formula	symmetry	case	method	remark	effective mass of electrons [m₀]
hexagonal WMoSe₂Te₂	P-6m2	-2.4% biaxial strain in the (0001) plane	rev-vdW-DF2	-	0.41
tetragonal BaSrHf₂O₆	P4/mmm	-	DFT-PBE	-	0.49
cubic SrZrO₃	-	+3% biaxial strain in the (111) plane	TPSS	-	0.49
monoclinic Lu₂Si₂O₇	C2/m	-	DFT-PBE	-	0.46
Mg3Se2S	Cmc21	-	PBE+D3(BJ)	-	0.20
monoclinic Sn₂GeSi₃N₈	Pm	-2.4% uniaxial strain along [001]	PBE+D3	-	0.33
tetragonal SnWO₅	I4mm	-	DFT-PBE	-	1.00
monoclinic ScIn₂AlO₆	Cm	-1% biaxial strain in the (010) plane	DFT (LDA)	-	0.33
trigonal TiSiC₂	P3m1	-	WC	-	0.91
MgZnSi4O10	Amm2	-	DFT-PBE	-	0.41
monoclinic GaAl₂AsSb₂	Pm	+0.75% shear strain between [010] and [100]	PW91	-	0.04
tetragonal La₂PbS₄	I-42d	-1.6% biaxial strain in the (110) plane	DFT-PBEsol	-	0.47
rhombohedral PbAl₂HfO₆	R32	-	DFT-r2SCAN	-	0.93
tetragonal Pb₃Ti₂SiO₉	P4/mmm	-	DFT-PBEsol	-	0.62
α-NaAlO2	R-3m	-	DFT-r2SCAN	-	0.41
tetragonal In₂Ga₂Al₃P₇	I-4m2	-	DFT (LDA)	doubtful	0.28